crystal	space group	system	theory	remark	result
surface reaction SiHN(C(CH₃)(NCH₃))(CH₃)(ads) → SiN(C(CH₃)(NCH₃))(CH₃)(ads) + H(ads) on Ir(111)	-	-	RPBE//rev-vdW-DF2	-	activation barrier from the adsorbed reactant 1.11 eV
glassy InGaZnO₄	-	O atom (of a hydroxyl; neighbours In at 2.12 Å (which has 6 O), In at 2.12 Å (6 O); H at 0.963 Å; 0.96 Å from the defect) at an O vacancy holding two H (charge +2; as one H on metal and a hydroxyl; the missing O was bonded to 2 Ga and 1 Zn; nearest metals Ga at 1.8 Å, Ga at 1.9 Å, Zn at 2.5 Å, Zn at 3.9 Å and Ga at 3.9 Å)	HSE06 ΔSCF on r²SCAN geometries	a learned potential made the glass; without the cell's charged background, about 0.2 eV higher per unit of positive charge	core-level O 1s binding-energy shift (relative to its element's mean in the defect-free film) 0.71 eV
near-interface V_N in a SiO₂/Si₃N₄ stack	-	a-SiO₂ side, 1.1 Å from interface 1, site with 3 Si nearest neighbors, Fermi level at the valence band maximum of a-Si₃N₄, N₂ molecule reference	HSE06 hybrid DFT	one site in one model; the defect moves or rebonds away from this site; probably a metastable form; not converged with the cell's size; not checked against measurements	formation energy (charge -1) 5.60 eV
amorphous InZnO_x (In/Zn = 1/2)	-	Zn atom (bonded to 5 O; 2.15 Å from the defect) at an O vacancy (charge 0; the missing O was bonded to 2 In and 3 Zn; nearest metals Zn at 2.0 Å, In at 2.0 Å, Zn at 2.1 Å, In at 2.2 Å and Zn at 2.5 Å)	LAK on r²SCAN geometries	such values missed their lab check; a learned potential made the glass; it may ionize in a larger cell	quadrupole coupling C_Q of ⁶⁷Zn -15.9 MHz
BF₃ on O-precovered W(110) (half monolayer, threefold hollows, 2×1 periodicity)	-	molecularly adsorbed at 0.88 per nm²	rev-vdW-DF2	not checked against measurements	adsorption energy (negative if bound) -0.50 eV
Ru substituting for one Mo atom at a depth of 0.6 Å in Si-terminated Mo₃Si(110)	-	-	RPBE on rescaled rev-vdW-DF2 geometries	the same calculation in rev-vdW-DF2 missed its lab check on pure metals	substitution energy (Ru taken from solid Ru, Mo returned to solid Mo) 0.11 eV; segregation energy (from the like site 4.1 Å deep, negative if this site is favored) -0.32 eV
CH₃(ads) → CH₂(ads) + H(ads) on ε-TaN(101̄1) (N termination)	-	-	rev-vdW-DF2	this method missed its lab check	activation barrier from the adsorbed reactant 0.55 eV
AlMe2Cl adsorbed on a free monolayer of MoS2	-	molecularly adsorbed at 0.72 per nm²	r²SCAN+rVV10	-	net Bader charge on the adsorbate 0.02 e; vacuum level shift on adsorption 0.34 eV
TiRe	Pm-3m	(111) top surface, current along [10-1], single crystal with fully diffuse surfaces	r²SCAN + a Boltzmann size-effect model	not checked against measurements; its bulk resistivity comes from a calculation that missed its lab check	square-wire resistivity at 295 K (5 nm wide) 19.3 μΩ cm; square-wire resistivity at 295 K (10 nm wide) 12.9 μΩ cm; square-wire resistivity at 295 K (20 nm wide) 9.61 μΩ cm
the aqueous cleavage of the Ga-O bond of Ga(OH)2(H2O)-OIn(OH)2(H2O) (a cluster model of an oxide of In, Ga, Zn or Sn, such as IGZO or ITO) by F⁻	-	3 further explicit waters, etchant at 1 mol/L, a path on which the metal first binds the new group	r²SCAN-D4/SMD//B3LYP-D4	this method missed its lab check; the metal has fewer neighbors than in many solids, so may react far more easily than its film; the metal may hold too few waters; ωB97M-V's barriers on metals are below measured ones; forms with a further bridge, which can be much lower, were left out	Gibbs energy barrier at 25 °C (largest rise from the reactants or any minimum reached first) 25.5 kJ/mol; log10 of the Eyring rate per bond in s⁻¹ (25 °C, 1 mol/L of etchant) 8.3
gas-phase reaction Ta(iPr)F4 → TaF4 + iPr	-	-	PBE0-D3(BJ)	-	bond dissociation enthalpy at 298 K 249.4 kJ/mol; reaction entropy at 298 K and 1 bar 179 J/(mol K)
O on Te's site beside a vacancy of Te across the layer in free-standing monolayer 2H-MoTe₂	-	-	rev-vdW-DF2	not checked against measurements	formation energy when neutral (from O2 gas and solid Te) -0.06 eV